DFT results

Crystal & Space group & Case & Theory & Mean outward displacement of first-shell atoms from the defect site [Å] & Largest host-atom relaxation distance [Å] \\
\hline
KMgH$_{3}$ & Pm$\bar{3}$m, no. 221 & neutral H vacancy (V$_{\mathrm{H}}$), 40-atom cell & PBEsol & 0.006 & 0.038 \\